Q: What does r²SCAN+rVV10 give for the etch step (*O)2SiF2 + HF(g) + HF(g) → (*O)SiF3 + *OH + HF(g) (HF breaking the Si-O back bond, with a second HF as the proton's relay; once the site has reacted with 2 HF) on bare α-quartz SiO2(0001), dangling bonds closed as Si–O–Si bridges (simulation box with 1.44 nm² in-plane area)?
A: The ΔZPE‡ (relative to the adsorbed state) is -0.08 eV, the ZPE correction to the transition-state energy relative to the separated reactants is 0.07 eV, the ΔE_ZPE (coadsorption of both molecules, before reaction) is 0.15 eV and the zero-point correction ΔE_ZPE to the energy of reaction from isolated reactants to isolated products is 0.09 eV.